Computed values

Crystal  Symmetry  System  experimental value  Functional  Remark  Result
SrAlSnH  P3m1  (112̄0) surface plane, d_slab = 6.7 Å  -  r2SCAN meta-GGA  -  surface energy per unit area 0.8 J m-2
MgAl  R3̄m  (101̄0) surface plane, d_slab = 3.5 Å  -  DFT (PBE)  -  surface energy per unit area 0.8 J m-2
Mg₄ZnO₅  R3̄m  -  -  DFT (PBEsol)  -  unit-cell edge length a 2.988 Å; c 36.52 Å
HfSn₂  P6₂22  (0001) surface plane, d_slab = 10.3 Å  -  DFT (PBE)  -  surface energy per unit area 1.2 J m-2
SnGeSi4  Imm2  (010) surface, 8.1 Å film, hydrogen-capped  -  HSE06 hybrid DFT  -  conduction band minimum below the vacuum level 3.3 eV
titanium(IV) oxide(B)  -  -  TiO2 (phase not stated): formation enthalpy = -944.7 kJ/mol (298 K)  r2SCAN meta-GGA  -  formation energy from the elements -3.3 eV per atom
HfTiGe2Si2  C2  -  -  r2SCAN meta-GGA  -  unit-cell edge length a 5.021 Å; unit-cell parameter b 8.608 Å; c 5.074 Å; density ρ 7.451 g/cm³; nearest-neighbor distance averaged over all atoms 2.624 Å; mean bond length at the Hf site for 10-fold coordination 2.792 Å
KNa4Cl5  Immm  neutral H interstitial, 30-atom cell  -  DFT (PBEsol)  doubtful  maximum site-projected spin moment 0.312 μB
Si₆GeC₅  Pm  -  -  DFT (PBE)  -  mean bond length at the Ge site for 4-fold coordination 2.094 Å; mean bond length at the C site for 4-fold coordination 1.906 Å
HfSSe  P3m1  neutral S_{Se}, in-plane strain: +1% biaxial, plane: (0001), cell size: 27 atoms, μi = μi(pure element)  -  PBE+D3(BJ)  -  formation energy -0.5 eV
Mn2ZrSnO6  R3  -  -  PET-OMat-S (machine-learned potential)  not the ground state  mean atomic volume 12 Å³ per atom
CsCl-type caesium iodide  Pm3̄m  (110) surface plane, d_slab = 12.7 Å  CsI (Pm-3m): electron affinity = 0.1 eV  RPBE+D3(BJ)  -  conduction band minimum below the vacuum level 1.2 eV
W₄Mo₃N₇  P6̄m2  -  -  MACE-MPA-0 (machine-learned potential)  -  elastic stiffness c44 189.5 GPa; ν (Hill average) 0.301
Ga₃NSb₂  I4̄m2  (100) surface plane, d_slab = 5.8 Å  -  RPBE  -  DOS within ~0.2 eV of EF 0.220 states/eV per atom
PbAs₂Se₂Te₂  R3̄m  sheet, 2L  -  r²SCAN+rVV10  -  conduction band minimum below the vacuum level 4.5 eV
L10 NiFe  P4/mmm  (110) surface, 10.5 Å film  -  EAM (force field)  -  surface energy per unit area 1.9 J m-2